Calculated properties

Compound & Space group & Case & Method & Remark & Result \\
\hline
tetragonal In$_3$SbSe$_2$ & I4/mmm & - & DFT-HSE06 & without LO-TO splitting & highest zone-center phonon 157 cm⁻¹ \\
BaAs2B2O7 & R32 & - & PET-OMAD-S (machine-learned potential) & - & bulk modulus 87 GPa \\
rhombohedral RbIBrCl & R3m & - & DFT (LDA) & doubtful: it includes the strain energy of another functional's geometry & energy of mixing from RbIBr2 and RbICl2 in the R-3m structure 4.951 meV/atom \\
ZrRuFeSi & F-43m & - & DFT-r2SCAN & without LO-TO splitting & highest zone-center phonon 279 cm⁻¹ \\
tetragonal TiRh$_2$In & P4/mmm & - & PET-MAD-S 1.6 (machine-learned potential) & doubtful: it relaxed to a cell whose proportions differ from the given one's by over 8% & elastic constant C44 66.50 GPa; Poisson's ratio (Hill average) 0.370; longitudinal speed of sound in a polycrystal 4.855 km/s; transverse speed of sound in a polycrystal 2.207 km/s; elastic Debye temperature 295.2 K \\
trigonal V$_2$PdCuS$_4$ & P$\bar{3}$m1 & - & DFT-HSE06 & - & density of states within about 0.2 eV of the Fermi level 0.212 states/eV per atom \\
trigonal Mg$_2$Cd$_2$SSe$_3$ & P3m1 & biaxially strained by +1% in the (11$\bar{2}$0) plane & DFT-r2SCAN & - & calculated smallest direct gap 1.717 eV \\
Hf4S5Te3 & Pm & - & rVV10 & - & density of states within about 0.4 eV of the Fermi level 0.165 states/eV per atom; shear modulus (Hill average) 19.71 GPa; Young's modulus (Hill average) 49.12 GPa; Poisson's ratio (Hill average) 0.246 \\
hexagonal YTiNi$_4$Ga$_2$ & P$\bar{6}$m2 & using the YScNi$_4$Ga$_2$ cell parameters & DFT-r2SCAN & - & phonon-limited resistivity at 300 K 36.7 μΩ cm \\
orthorhombic Rb$_2$Li$_4$PSb & Pmm2 & using the Cs$_2$Li$_4$PSb cell parameters & PBEsol+D4 & without LO-TO splitting & highest zone-center phonon 439 cm⁻¹ \\
triclinic Al$_6$N$_2$P$_2$SbAs & P1 & - & r²SCAN-L & - & calculated band gap 0.00 eV \\
cubic La$_4$Sb$_3$As & Pm$\bar{3}$m & - & DFT (LDA) & - & formation energy -1.30 eV per atom \\
monoclinic CaAl$_2$O$_4$ & P2$_1$/m & [100] axis strained uniaxially by +1.2% & PET-OMat-S (machine-learned potential) & - & energy relative to the unstrained cell 1.708 meV/atom; uniaxial stress, positive in tension 4.247 GPa \\
tetragonal YPt$_2$Zn & P4/mmm & - & DFT-PBEsol & - & resistivity times mean free path, ρλ (mean over directions) 10.99 10⁻¹⁶ Ω m²; resistivity times mean free path, ρλ (in the basal plane) 14.93 10⁻¹⁶ Ω m²; resistivity times mean free path, ρλ (along c) 7.192 10⁻¹⁶ Ω m²; Poisson's ratio (Hill average) 0.379; longitudinal speed of sound in a polycrystal 3.876 km/s; transverse speed of sound in a polycrystal 1.710 km/s \\
tetragonal SrMn$_2$Sn$_2$ & I4/mmm & - & DFT-PBEsol & - & lowest optical phonon at the zone centre (negative if imaginary) 21.36 cm⁻¹ \\
tetragonal WPt$_2$Cu & P4/mmm & biaxially strained by -0.75% in the (100) plane & DFT-PBEsol & - & volume 14.0 Å³ per atom \\